Computed values

CuSe₂Te₂ [P1̄, triclinic], neutral vacancy on the Te sublattice, 30-site supercell by LDA => density of electronic states g(E) within roughly 0.4 eV on either side of the Fermi level 0.422 states/eV per atom
C₈Co₃RuSc₄ [I4̄2m, tetragonal] by r²SCAN+rVV10 => density of electronic states g(E) within roughly 0.4 eV on either side of the Fermi level 0.350 states/eV per atom, E_mix (ref. ScRuC₂ and ScCoC₂, both P4/nmm) 5.167 meV/atom
MnNi₅P [P4/mmm, tetragonal], neutral P-on-Mn antisite, 28-site supercell by PBEsol => density of electronic states g(E) within roughly 0.4 eV on either side of the Fermi level 0.576 states/eV per atom, spin polarisation in the vicinity of the Fermi level 26.91 %, net magnetic moment of the simulation cell (spin only) 13.45 μB, maximum local spin moment 3.426 μB
Hf5Ti3C2N4 [P1] by PBEsol => density of electronic states g(E) within roughly 0.4 eV on either side of the Fermi level 0.321 states/eV per atom, E_mix (ref. Hf₄CN₂ and Ti₄CN₂, both P1) 37.29 meV/atom
RuRhAl2 [Fm-3m], neutral Rh vacancy, 32-atom cell by r²SCAN => density of electronic states g(E) within roughly 0.4 eV on either side of the Fermi level 0.352 states/eV per atom
C₃Nb₄TaTi [Cm, monoclinic] by PBEsol => density of electronic states g(E) within roughly 0.4 eV on either side of the Fermi level 0.414 states/eV per atom
IrNZr₃ [Cmcm, orthorhombic] by PBEsol => density of electronic states g(E) within roughly 0.4 eV on either side of the Fermi level 0.621 states/eV per atom
Ge₁₁Sn [R3, rhombohedral], neutral Ge-on-Sn antisite, 48-site supercell by rVV10 => density of electronic states g(E) within roughly 0.4 eV on either side of the Fermi level 0.079 states/eV per atom
Hf₂S₈TaZr [P2/m, monoclinic] by r²SCAN+D3(BJ)+SOC => density of electronic states g(E) within roughly 0.4 eV on either side of the Fermi level 0.271 states/eV per atom
Y2AsTe [C2/m] by r²SCAN => density of electronic states g(E) within roughly 0.4 eV on either side of the Fermi level 0.365 states/eV per atom
Al₁₀CoCuW₄ [P4/mmm, tetragonal], Re substitutional on W (next to 8 Al and 4 Cu), with 25% rhenium by r²SCAN => density of electronic states g(E) within roughly 0.4 eV on either side of the Fermi level 0.292 states/eV per atom, spin polarisation in the vicinity of the Fermi level -16.68 %, net magnetic moment of the simulation cell (spin only) 2.369 μB, maximum local spin moment 1.622 μB
CoSn₂ [I4/mcm, tetragonal] by BEEF-vdW => density of electronic states g(E) within roughly 0.4 eV on either side of the Fermi level 0.638 states/eV per atom
Sr2Ir3CuGe4 [C222] by BEEF-vdW => density of electronic states g(E) within roughly 0.4 eV on either side of the Fermi level 0.591 states/eV per atom
MgAu5Ag2 [C2/m] by vdW-DF => density of electronic states g(E) within roughly 0.4 eV on either side of the Fermi level 0.268 states/eV per atom
NbNi₂Si₄Ti [P4mm, tetragonal], neutral vacancy on the Ni sublattice, 32-site supercell by PBEsol => density of electronic states g(E) within roughly 0.4 eV on either side of the Fermi level 0.587 states/eV per atom, spin polarisation in the vicinity of the Fermi level -0.40 %, net magnetic moment of the simulation cell (spin only) 0.389 μB, maximum local spin moment 0.073 μB
NiRhZn₂ [P4/mmm, tetragonal], neutral vacancy on the Zn sublattice, 32-site supercell by r²SCAN => density of electronic states g(E) within roughly 0.4 eV on either side of the Fermi level 0.576 states/eV per atom
Ag₃GePd₁₂ [P4/mmm, tetragonal] by SOGGA11 => density of electronic states g(E) within roughly 0.4 eV on either side of the Fermi level 0.928 states/eV per atom
Ga₁₀La₂Ni [I4/mmm, tetragonal], neutral vacancy on the Ga sublattice (site 3 of 4), 26-site supercell by mTASK => density of electronic states g(E) within roughly 0.4 eV on either side of the Fermi level 0.248 states/eV per atom
CuSb₂Ti₅ [C2/c, monoclinic], neutral vacancy on the Ti sublattice (15-fold site), 32-site supercell by LDA => density of electronic states g(E) within roughly 0.4 eV on either side of the Fermi level 1.223 states/eV per atom
ordered Sn₀.₅Ge₀.₅ [Cm, monoclinic] by HSEsol => density of electronic states g(E) within roughly 0.4 eV on either side of the Fermi level 0.054 states/eV per atom
Zr4TiNbN6 [P3m1], neutral Zr-on-Nb antisite, 48-atom cell by r²SCAN => density of electronic states g(E) within roughly 0.4 eV on either side of the Fermi level 0.349 states/eV per atom
MgPd₆W [P4/mmm, tetragonal], neutral vacancy on the Mg sublattice, 32-site supercell by r²SCAN-L => density of electronic states g(E) within roughly 0.4 eV on either side of the Fermi level 0.496 states/eV per atom
CaIrO₃ [P6₃22, hexagonal], vanadium substitutional on Ir, on 1 of 6 sublattice sites by r²SCAN+SOC => density of electronic states g(E) within roughly 0.4 eV on either side of the Fermi level 0.268 states/eV per atom
Rh₅Te₈ [P3̄m1, trigonal], Se substitutional on Te (3-fold site), on 1 of 16 sublattice sites by r²SCAN => density of electronic states g(E) within roughly 0.4 eV on either side of the Fermi level 0.527 states/eV per atom